[r2SCAN] B at the Σ5 (001) twist grain boundary in fcc Ir, interstitial, 1.35 solute atoms per nm²: shortest boron-iridium distance = 2.10 Å, q_Bader(B solute) = 0.35 e, dilation normal to the GB plane relative to the clean GB = 0.06 Å